DFT results

Ca2AgN in Cmcm, (001) surface, 14.6 Å film; HSE06 (remark: doubtful: it includes the strain energy of another functional's geometry); surface energy 0.56 J m⁻²
(11-20)-oriented As2Li4Sr surface in R-3m, No. 166, 10.9 Å thick layer; LDA; ionization potential (IP) 4.10 eV